Compound  Symmetry  Theory  States at the Fermi level [per eV per atom]
V7Ir  I4/mmm  r²SCAN  0.89
orthorhombic CaFeIn4 intermetallic  #51  r²SCAN  0.31
cubic ordered Hf0.5Zr0.5Mo2  #216  r²SCAN  0.49
orthorhombic Hf4Ru3Cu intermetallic  #47  r²SCAN  0.46
Mo4GaAlC2  P-6m2  r²SCAN  0.54
cubic KLi4Cu3F12 (potassium lithium copper fluoride)  #204  r²SCAN  0.76
CePdAs  P63/mmc  r²SCAN  0.14
Ca2RhIrN2  Pmmm  r²SCAN  0.39